When V substituting for Ti (14-fold site) in Ti3NbMn4 [Pmmm] (1 in 12) is calculated with r2SCAN meta-GGA, the density of states within about 0.4 eV of the Fermi level is 0.964 states/eV per atom.
We ran r2SCAN meta-GGA on Cu_Ti in geikielite (magnesium titanate) (7.14% Cu) and found that its net spin moment of the cell is 1 μB and its largest spin moment on one atom is 0.553 μB.
We ran r2SCAN+rVV10 on the (11-20) surface of BaCaNi4Ge2 [P-6m2] (10.2 Å film) and found that its work function is 3.30 eV.
When the (311) surface of Pt3Al [Pm-3m] (5.8 Å film) is calculated with r2SCAN+rVV10, the density of states within about 0.2 eV of the Fermi level is 0.613 states/eV per atom.